Simulation summary

With DFT-r2SCAN, we obtain for Y10PdAl3 intermetallic (space group P63/mmc) a volume of 28 Å^3/atom.